Simulation summary

## CuSb2 (No. 164)
r²SCAN+rVV10 results
states at the Fermi level per eV per atom of its element (Cu 3d): 0.11
states at the Fermi level per eV per atom of its element (Sb 5s): 0.046
states at the Fermi level per eV per atom of its element (Sb 5p): 0.50

## V6CP2 (No. 12)
r2SCAN results
states at the Fermi level per eV per atom of its element (V 3d): 0.72
states at the Fermi level per eV per atom of its element (C 2p): 0.053
states at the Fermi level per eV per atom of its element (P 3p): 0.054

## Ca2Rh3Al (No. 166)
r2SCAN results
states at the Fermi level per eV per atom of its element (Ca 3d): 0.14
states at the Fermi level per eV per atom of its element (Rh 4d): 0.52
states at the Fermi level per eV per atom of its element (Al 3p): 0.31

## Zr2TiNi2Pd2As4 (No. 6)
r2SCAN results
states at the Fermi level per eV per atom of its element (Zr 4d): 0.23
states at the Fermi level per eV per atom of its element (Ti 3d): 0.42
states at the Fermi level per eV per atom of its element (Ni 3d): 0.18
states at the Fermi level per eV per atom of its element (Pd 4d): 0.079
states at the Fermi level per eV per atom of its element (As 4s): 0.005
states at the Fermi level per eV per atom of its element (As 4p): 0.073

## MnSbO4 (No. 8)
r²SCAN+U results
states at the Fermi level per eV per atom of its element (Mn 3d): 0.15
states at the Fermi level per eV per atom of its element (Sb 5s): 0.001
states at the Fermi level per eV per atom of its element (Sb 5p): 0.003
states at the Fermi level per eV per atom of its element (O 2p): 0.031

## SrSc2Zn9 (No. 166)
r2SCAN results
states at the Fermi level per eV per atom of its element (Sr 4d): 0.60
states at the Fermi level per eV per atom of its element (Sc 3d): 1.57
states at the Fermi level per eV per atom of its element (Zn 3d): 0.011

## BaPtAs2 (No. 10)
r²SCAN+rVV10 results
states at the Fermi level per eV per atom of its element (Ba 5d): 0.12
states at the Fermi level per eV per atom of its element (Pt 5d): 0.045
states at the Fermi level per eV per atom of its element (As 4s): 0.014
states at the Fermi level per eV per atom of its element (As 4p): 0.096

## ScMgPdPt (No. 216)
r2SCAN results
states at the Fermi level per eV per atom of its element (Sc 3d): 0.80
states at the Fermi level per eV per atom of its element (Pd 4d): 0.17
states at the Fermi level per eV per atom of its element (Pt 5d): 0.24

## SrNbIr (No. 129)
r2SCAN results
states at the Fermi level per eV per atom of its element (Sr 4d): 0.52
states at the Fermi level per eV per atom of its element (Nb 4d): 0.89
states at the Fermi level per eV per atom of its element (Ir 5d): 0.26

## Cu2AlGeS4 (No. 121)
r2SCAN results
states at the Fermi level per eV per atom of its element (Cu 3d): 0.17
states at the Fermi level per eV per atom of its element (Al 3p): 0.084
states at the Fermi level per eV per atom of its element (Ge 4s): 0.54
states at the Fermi level per eV per atom of its element (Ge 4p): 0.066
states at the Fermi level per eV per atom of its element (S 3p): 0.33

## CaY5Al3 (No. 193)
r2SCAN results
states at the Fermi level per eV per atom of its element (Ca 3d): 0.21
states at the Fermi level per eV per atom of its element (Y 4d): 0.97
states at the Fermi level per eV per atom of its element (Al 3p): 0.25

## Fe2Ni5Rh (No. 55)
r2SCAN results
states at the Fermi level per eV per atom of its element (Fe 3d): 0.19
states at the Fermi level per eV per atom of its element (Ni 3d): 0.41
states at the Fermi level per eV per atom of its element (Rh 4d): 0.35